* Heusler Pd2ZrSn: r2SCAN+D3 formation energy -0.78 eV/atom
* Lu5In3 in P63/mcm: HSE06+D3 formation energy -0.47 eV/atom